Calculated properties

## Bi$_{2}$Ge$_{2}$Se$_{5}$ (P-3m1, #164)
r2SCAN+D4 results
V/N: 26.7 Å3/atom

## Ir$_{2}$MnSn (P4/mmm, #123)
DFT (r2SCAN) results
V/N: 15.5 Å3/atom

## Zr2AlN (P63/mmc)
hybrid DFT (HSE06) results
V/N: 16.2 Å3/atom

## Nb$_{6}$Mn$_{6}$BeSi$_{3}$BP (P3, #143)
DFT (r2SCAN) results
V/N: 13.6 Å3/atom

## Ti4Nb2Mn6Sn (R-3m)
DFT (r2SCAN) results
V/N: 15.7 Å3/atom

## Ga$_{3}$Al$_{10}$O$_{17}$ (R-3m, #166)
DFT (r2SCAN) results
V/N: 10.5 Å3/atom

## RuBi$_{3}$ (Pnma, #62)
r2SCAN+rVV10 results
V/N: 27.3 Å3/atom

## La$_{2}$(Te$_{2}$O$_{4}$)(SO$_{4}$)$_{2}$ (P2$_{1}$/c, #14)
r2SCAN+rVV10 results
V/N: 14.5 Å3/atom

## Ca$_{3}$TbAlTi$_{3}$O$_{12}$ (Pc, #7)
B3LYP results
V/N: 11.1 Å3/atom

## NaMoO2 (I41/amd)
r2SCAN+U results
V/N: 11.2 Å3/atom

## Co3Sn3As4 (Im-3m)
r2SCAN+rVV10 results
V/N: 17.1 Å3/atom

## tetragonal GeAs, non-spin-polarized
r2SCAN+rVV10 results
V/N: 20.1 Å3/atom